## In6BiSb2Se3 in C2/m
HSE12s+SOC results
remark: doubtful: the cell and its end members may not have kept one structure
formation energy referenced to the P4/mmm phases of In2SbSe and In2BiSe: 0.549 meV atom⁻¹